{"formula": "w-indium mononitride", "case": "Cl in an interstitial position", "xc": "hybrid DFT (HSE06)", "distance from the Cl atom to its nearest neighbour, N (charge +1) [Å]": 1.74}